{"formula": "hydrogen interstitial near the heterointerface of an amorphous HfO2 film on amorphous InGa3Zn2O8", "case": "6.0 Å into the amorphous HfO2 from interface 2, bonded to 1 O at charge +1, bonded to 2 Hf at charge -1", "xc": "TASK", "remark": "one site in one model; not converged with the cell's size; the same calculation in HSE06 missed its lab check", "U_eff (q = 0) [eV]": -4.20}
{"formula": "a Si dangling bond (backed by three O) near the interface of SiO2 on Si(001) (model 3)", "case": "3.6 Å into the amorphous SiO2 from interface 2, total charge 0, reaction: Si-H + H′2 → Si-H′ + HH′", "xc": "r2SCAN + transition-state theory with a kT/h prefactor", "remark": "one path at one site in one model; the same calculation in HSE06 missed its lab check", "log10 of the ZPE-corrected forward rate constant in s⁻¹ at 125 °C": -16.5, "log10 of the ZPE-corrected forward rate constant in s⁻¹ at 400 °C": -4.3, "log10 k_r (s⁻¹, ZPE-corrected, T = 125 °C)": -21.1, "log10 k_r (s⁻¹, ZPE-corrected, T = 400 °C)": -7.0}
{"formula": "calcium-doped Hf0.5Zr0.5O2 in the polar Pca2_1 phase, Ca on 3.12% of cation sites with compensating V_O on 1.56% of O sites", "case": "(111) film at +3% biaxial strain, one quasi-random Zr16Hf15CaO63 cell, single domain, axis 1 the long one and 3 along the polarization as counted from fluorite", "xc": "r2SCAN+rVV10", "remark": "not checked against measurements", "effective piezoelectric coefficient d33,f of a clamped film along the film normal [pm/V]": 2.46}
{"formula": "free pair of neutral chromium and yttrium atoms", "case": "lowest electronic state found, spin-unrestricted", "xc": "scalar-relativistic MP2", "remark": "less sure, as one determinant describes the pair poorly; unlike r2SCAN's", "difference between the numbers of majority- and minority-spin electrons at 1.6 Å": 1}
{"formula": "lutetium-doped ZrO2 in the polar Pca2_1 phase, Lu on 6.25% of cation sites with compensating V_O on 1.56% of O sites", "case": "(111) film at +2% biaxial strain, one quasi-random Zr30Lu2O63 cell", "xc": "r2SCAN+rVV10", "average effective coordination number of Lu": 6.3, "average bond length l_av of Lu [Å]": 2.233, "average effective coordination number of Zr": 6.5, "average bond length l_av of Zr [Å]": 2.151, "average effective coordination number of O": 3.3, "average bond length l_av of O [Å]": 2.155}
{"formula": "AlF3···SiCl2 reactant complex on the gas-phase insertion pathway to Al(SiCl2F)F2", "case": "singlet", "xc": "r2SCAN-D4//ωB97X-D3(BJ)", "remark": "not checked against measurements", "enthalpy change from the free reactants at 298 K [kJ/mol]": -121.3}
{"formula": "hexafluoroacetylacetone (enol) adsorbed on hydroxylated α-Al2O3(0001), with 15.3 bridging OH per nm²", "case": "coverage 0.73 per nm², intact", "xc": "r2SCAN+rVV10", "remark": "at best metastable, as a reacted form is lower in r2SCAN+rVV10", "shortest H···O hydrogen-bond distance (surface O-H donor) [Å]": 2.03, "largest C-F bond length change upon adsorption [Å]": 0.010}
{"formula": "[Au(C2H4O2)(OH)(H2O)2]²⁺ in aqueous solution", "case": "square planar, singlet, ligand bound by 1 carboxyl O, protonated at carboxyl O; ligand, in any protonation state: acetate", "xc": "B3LYP-D4/C-PCM with no outer waters", "gold–carboxyl oxygen bond length [Å]": 1.997, "bond distance between gold and the hydroxyl oxygen [Å]": 1.959, "shortest Au–O(aqua) bond length [Å]": 2.033, "longest Au–OH2 bond length [Å]": 2.061}
{"formula": "first transition state in the aqueous cleavage of the Si-O bond of Si(CH2SiH3)(OH)2-OSiH3 (a cluster model of a low-k film or a silane's monolayer) by H3PO4", "case": "3 further explicit waters, etchant at 1 mol/L, associative path; at this point: Si-O forms", "xc": "B3LYP-D4/C-PCM", "Si–O distance to the leaving group [Å]": 1.695, "imaginary frequency (absolute value) [1/cm]": 83, "r(Si–O, forming) [Å]": 2.215, "attack angle relative to the bond to the leaving group [degrees]": 176}
{"formula": "gaseous S(OH)(OiPr)⁻", "case": "doublet, rearranged, anion of: hydroxo(isopropoxo)sulfur", "xc": "ωB97X-D3(BJ)", "ZPE [eV]": 3.045}
{"formula": "clean TiN(100) slab", "case": "C atom (bonded to 2 H and 2 C; one of 2 alike) of intact adsorbed trimethyl(pyrrolidino)silane, coverage 0.86 per nm²", "xc": "r2SCAN ΔSCF on r2SCAN+rVV10 geometries", "remark": "not checked against measurements", "initial-state part of the C 1s shift (relative to C bonded to 2 H and 2 C in gaseous SiMe3(NC4H8), after adding the adsorbate-free surface's work function) [eV]": 0.74}
{"formula": "a-InGaZnO (In:Ga:Zn = 2:2:1)", "case": "O atom (bonded to 4 In; 3.77 Å from the defect) at interstitial H (charge -1; as H on metal; nearest metals In at 1.9 Å, In at 2.0 Å, In at 2.2 Å, Zn at 2.9 Å and Ga at 3.2 Å)", "xc": "r2SCAN", "remark": "such values missed their lab check; a learned potential made the glass; usually not the lowest form at this charge", "¹⁷O C_Q [MHz]": -2.06, "asymmetry parameter η of the electric field gradient tensor": 0.64}